| Formula | Case | Method | Remark | Result |
|---|---|---|---|---|
| rutile GeO2 | zinc dopant on a germanium site (Zn_Ge), total magnetic moment 2 μB for q = 0 and 1 μB for q = -1, metastable configuration at q = 0 | DD-r2SCAN | - | transition level above valence band (0/-1) 1.41 eV; transition level below conduction band (0/-1) 3.59 eV |
| In-Ga-Zn oxide (amorphous, 1:4:1 metal atomic ratio) | O atom (bonded to 1 In and 2 Ga at 1.84 to 2.14 Å), sample 8, generated by quenching, no defect introduced | r2SCAN with semicore states | such values missed their lab check; a learned potential made the glass | quadrupole coupling C_Q of ¹⁷O 5.30 MHz |